Calculated properties

Formula; Space group; Case; Method; Remark; a_iso(¹⁷O) [MHz]; Anisotropic part b of the ¹⁷O hyperfine interaction (A∥ = a_iso + 2b) [MHz]; ¹⁷O quadrupolar coupling constant C_Q [MHz]; Asymmetry parameter of the electric-field-gradient (EFG) tensor; Atomic spin population (Voronoi partitioning) [electrons]; Atomic s spin population ρ_s (PAW sphere) [electrons]
quartz (silica); P3₂21, trigonal; Naᵢ, charge 0, spin 1/2, about C1 symmetry, nucleus: O with 2 Si at 1.60 to 1.71 Å and 1 Na at 2.34 Å, 1.71 Å from the atom with the most spin; HSE06; this charge is never the stable one; -24.0; -2.67; -5.36; 0.64; 0.021; 0.003